DFT results

Crystal	Space group	Case	Theory	Work function [eV]
Co3Al4	R-3m	(10-11) surface, 6.8 Å film	r2SCAN+rVV10	4.12
Rh$_{2}$B	-	(001) thin film, about 8 Å thick	DFT (PBEsol)	5.16
Ti$_{2}$Co	I4/mmm, no. 139	(101) surface, 11.3 Å film	BLYP	2.22
YPd$_{2}$Si	P6$_{3}$/mmc, no. 194	(11$\bar{2}$0) surface, 10.6 Å film	r2SCAN+D3(BJ)-ATM	3.98